Simulation summary

HSE06 on r2SCAN+rVV10 geometries run on Ge-alloyed polar Pca2₁ Hf0.75Zr0.25O2 with Ge on 3.12% of cation sites, stress-free, one quasi-random Hf23Zr8GeO64 cell, uniform polarization reversal with oxygen crossing the cation planes, through Pbcm (remark: not checked against measurements) finished: switching barrier = 194.1 meV per formula unit
HSE06 on r2SCAN+rVV10 geometries run on wurtzite GaN alloyed with Zn and Zr at 16.7% and 16.7% of the cation sites, respectively, (0001) film at -2% biaxial strain, one quasi-random Ga32Zn8Zr8N48 cell, uniform polarization reversal through the layered hexagonal structure (remark: not checked against measurements) finished: switching barrier = 458.2 meV per formula unit
DFT-LDA run on polar o-Hf0.5Zr0.5O2 with 3.12% of the cations replaced by Be and 1.56% of the O sites left vacant as compensation, (001) film at -2% biaxial strain, one quasi-random Zr16Hf15BeO63 cell, lowest unconstrained path found for polarization reversal in 32 formula units (remark: not checked against measurements) finished: switching barrier = 20.6 meV per formula unit
r2SCAN+rVV10 run on wurtzite AlN alloyed with Mg and Zr at 16.7% and 16.7% of the cation sites, respectively, (0001) film at +2% biaxial strain, one quasi-random Al32Mg8Zr8N48 cell, uniform polarization reversal through the layered hexagonal structure (remark: not checked against measurements) finished: switching barrier = 140.2 meV per formula unit, energy of the reversed state relative to the start, with the dopants left in place = -6.0 meV per formula unit, spontaneous polarization (half the charge switched along c) = 101.7 μC/cm²